Computed values

1. GaVO4 [I-4]: DFT (PBEsol) enthalpy of formation -2.2 eV/atom
2. ZrAs [P63/mmc], started as NiAs type: DFT (PBEsol) enthalpy of formation -1.1 eV/atom
3. As2S2Se [R-3m]: r²SCAN+D3(BJ) enthalpy of formation -0.1 eV/atom
4. Al3Rh3Ni2PdZn3 [Imm2]: r2SCAN meta-GGA enthalpy of formation -0.7 eV/atom
5. CdRhPdZn [F-43m]: HSE06 hybrid DFT enthalpy of formation -0.5 eV/atom
6. VTaMoRu [P4mm]: r2SCAN meta-GGA enthalpy of formation -0.3 eV/atom
7. W8Pd [I4/mmm]: DFT (PBEsol) enthalpy of formation 0.2 eV/atom
8. Si3C [P-3m1]: TM enthalpy of formation 0.2 eV/atom
9. ordered Mg0.25Cd0.75S0.5Se0.5 [R3m]: optB86b-vdW enthalpy of formation -0.8 eV/atom
10. Li2MgGeSe4 [I-4]: DFT (PBEsol) enthalpy of formation -0.9 eV/atom
11. Y3S2 [R-3m]: r2SCAN meta-GGA enthalpy of formation -1.9 eV/atom
12. Pt3IrSi2 [Cm]: PET-OMat-S (machine-learned potential) enthalpy of formation -0.7 eV/atom
13. Ba2Ir2CoRhB4 [C222]: r2SCAN meta-GGA enthalpy of formation -0.5 eV/atom
14. NbWSe2Te2 [P3m1]: r²SCAN+rVV10 enthalpy of formation -0.5 eV/atom
15. CsSrH2F [P4/mmm]: RPA@r²SCAN enthalpy of formation -1.5 eV/atom
16. La2Fe3MoC4 [C222]: r2SCAN meta-GGA enthalpy of formation 0.0 eV/atom
17. Pb2Sc2STe4 [R3m]: r2SCAN meta-GGA (remark: doubtful: it includes the strain energy of another functional's geometry) enthalpy of formation -1.0 eV/atom
18. KCuC2 [P4/mmm]: HSE06 hybrid DFT enthalpy of formation 0.2 eV/atom
19. Ca2PdN2 [I4/mmm]: DFT-LDA enthalpy of formation -0.8 eV/atom
20. AgCu2AsTe4 [I-42m]: PET-OMAD-S (machine-learned potential) enthalpy of formation 0.0 eV/atom
21. NbRu2Cu [P4/mmm]: DFT-LDA (remark: doubtful: it includes the strain energy of another functional's geometry) enthalpy of formation 0.0 eV/atom
22. In2SSe2 [R-3m]: RPA@r²SCAN enthalpy of formation -0.7 eV/atom
23. MgTiZnGa [Pmmm]: r2SCAN meta-GGA enthalpy of formation -0.3 eV/atom
24. In3Ga [Pm-3m]: HSE06 hybrid DFT (remark: doubtful: it includes the strain energy of another functional's geometry) enthalpy of formation 0.1 eV/atom
25. MgPdAgIn [F-43m]: r2SCAN meta-GGA enthalpy of formation -0.4 eV/atom
26. Zn2Al [C2/m]: DFT (PBEsol) enthalpy of formation 0.0 eV/atom
27. ScZrRuCu [P4mm]: DFT (PBEsol) enthalpy of formation -0.4 eV/atom
28. Cs2HgPbCl6 [Fm-3m]: HSE06 hybrid DFT enthalpy of formation -1.4 eV/atom
29. Hf2TiS2Se4 [C2/m]: r²SCAN+rVV10 (remark: doubtful: it includes the strain energy of another functional's geometry) enthalpy of formation -1.6 eV/atom
30. LiHf4InC2 [P-6m2]: SevenNet-0 (machine-learned potential) enthalpy of formation -0.6 eV/atom
31. NiPtBr6 [R-3]: BLYP (remark: not the ground state) enthalpy of formation -0.3 eV/atom
32. BaMg2S3 [P-3m1]: PET-OMat-S (machine-learned potential) enthalpy of formation -1.5 eV/atom